Crystal  Space group  Method  Volume per atom [Å3/atom]
MoBrCl2  Cmcm, no. 63  r2SCAN+U+rVV10  27.1
palladium indium boride Pd6In2B  I4/mmm, no. 139  r2SCAN meta-GGA  15.3